First-principles data

| Crystal | Symmetry | System | Functional | Average volume per atom [Å3/atom] |
|---|---|---|---|---|
| InK3Br4 | I4/mmm | biaxially strained by +1.2% in the (001) plane | r2SCAN+SOC | 36.9 |